compound  symmetry  case  functional  remark  classical hole-capture energy barrier from the crossing of the configuration-coordinate curves, initial charge -1 [eV]  non-radiative hole-capture barrier by Marcus theory, starting from charge state -1 [eV]
monoclinic HfO₂  P2₁/c  carbon interstitial, net spin 0 μB at charge 0 and 1 μB at charge -1, in a metastable form at charge -1  DD-r2SCAN  a lower electronic state was found; one charge is never the lowest (negative U); the host also self-traps holes; such barriers missed their lab check, and real ones can be far lower  1.52  1.14